compound	space group	theory	electron band mass [m_0]
AlGa2In2N5	I-4m2	PBEsol	0.11